crystal	symmetry	case	method	remark	result
iodine trichloride	P-1	at 0.5 GPa	r2SCAN+D3(BJ)	-	hole mass (harmonic mean over directions) 1.999 m_e
LaCoIn6	P4/mmm	-	BEEF-vdW	-	bulk modulus 52 GPa
FeCo3B4	Pmm2	-	DFT (LDA)	-	calculated band gap 0.00 eV
MgZnHg4Te6	Cm	-	PET-OMat-S+D3(BJ) (machine-learned potential)	-	lowest optical phonon at the zone centre (negative if imaginary) 18.95 cm⁻¹
Cd2Si2SbPAs2	C2	-	DFT-PBEsol	-	energy of formation -0.07 eV/atom
Ba2Au6SiGe	P4mm	at 6 GPa	DFT-PBEsol	-	volume 20.9 Å³/atom
MgMnCl4	P2/m	-	DFT-r2SCAN	-	largest spin moment on one atom 4.523 μB
W4Ir3RhCo2	C2	-	rMS-RPBEl	doubtful	density of states within about 0.2 eV of the Fermi level 0.792 states/eV per atom